First-principles data

1. orthorhombic ordered Sr5Ge1.5Si1.5 (F222): PET-OMAD-S (machine-learned potential) frequency of the lowest Γ-point optical mode (negative values denote imaginary frequencies) 16.64 1/cm
2. rhombohedral ordered GaP0.5As0.5 (R3m), in the unit cell of In2PAs: PET-OMat-S+D3(BJ) (machine-learned potential) frequency of the lowest Γ-point optical mode (negative values denote imaginary frequencies) 73.82 1/cm
3. Cd2AsBr (P3m1): PET-OMAD-S+D3(BJ) (machine-learned potential) frequency of the lowest Γ-point optical mode (negative values denote imaginary frequencies) 28.34 1/cm
4. trigonal intermetallic ZnAl2 (P-3m1), -2% isotropic strain within the (0001) plane: PET-OMAD-S (machine-learned potential) frequency of the lowest Γ-point optical mode (negative values denote imaginary frequencies) 101.0 1/cm
5. orthorhombic sodium thorium copper sulfide (NaThCuS3) (Cmcm): SevenNet-0 (machine-learned potential) frequency of the lowest Γ-point optical mode (negative values denote imaginary frequencies) 39.94 1/cm
6. trigonal silver copper chloride (AgCuCl2) (P3m1): DFT (r2SCAN) frequency of the lowest Γ-point optical mode (negative values denote imaginary frequencies) 16.95 1/cm
7. wurtzite AlN (P63mc), +1% isotropic strain within the (0001) plane: DFT (PBEsol) frequency of the lowest Γ-point optical mode (negative values denote imaginary frequencies) 239.5 1/cm, one-third of the trace of the high-frequency dielectric tensor 4.589; vs lab value: unstrained AlN (P63mc): electronic permittivity = 4.6
8. ZrSSe, sheet, +2% biaxial strain in its plane: GFN1-xTB (tight binding) frequency of the lowest Γ-point optical mode (negative values denote imaginary frequencies) 111.7 1/cm
9. Sb2Te3, nanosheet, in-plane εxx = εyy = -3%: DFT (PBE) frequency of the lowest Γ-point optical mode (negative values denote imaginary frequencies) 45.30 1/cm
10. hexagonal Rb3Sb (P63/mmc), uniaxially strained by -3% along [1-100]: DFT (PBEsol) frequency of the lowest Γ-point optical mode (negative values denote imaginary frequencies) 29.35 1/cm
11. cubic ordered Rb0.5K0.5ZnF3 (Fm-3m): DFT (PBE) frequency of the lowest Γ-point optical mode (negative values denote imaginary frequencies) 74.45 1/cm, one-third of the trace of the high-frequency dielectric tensor 2.423, polarization-averaged long-wavelength refractive index 1.557, Δn (ne − no) 0.000
12. Zn4S3Se (P3m1), at 4.5 GPa: DFT (PBEsol) frequency of the lowest Γ-point optical mode (negative values denote imaginary frequencies) 46.15 1/cm